[HSE] Al2GaV5 (I4/mmm, No. 139), (100) surface, 5.5 Å film (remark: doubtful: it includes the strain energy of another functional's geometry): surface formation energy = 2.19 J m-2
[GGA-PBEsol] FeMoNiRh (I-4m2, No. 119) (remark: without LO-TO splitting): top zone-centre optical mode = 261 cm⁻¹
[MACE-MPA-0 (machine-learned potential)] BaSrTe2 (P4/mmm, No. 123), (110) surface, 10.2 Å film: surface formation energy = 0.25 J m-2
[PBEsol+DMFT] corundum-type O3V2: largest long-lived d-shell local moment in the paramagnetic state = 1.640 μB, largest unscreened (instantaneous) d-shell local moment = 2.065 μB, ratio of the quasiparticle effective mass to the band mass = 4.968
[r²SCAN] CuGaLaNi (R3m, No. 160), (11-20) surface, 4.2 Å film: WF = 3.76 eV
[r²SCAN] CuNi3Y2 (P63/mmc, No. 194), neutral v_Y defect, 36-atom cell, from the pure elements: ΔEf = 0.29 eV
[HSE] InGa2BP4 (Pm): formation energy per atom = -0.27 eV/atom
[SevenNet-0 (machine-learned potential)] Co2Ir2Ru (R-3m, No. 166): cell volume per atom = 13.2 Å3/atom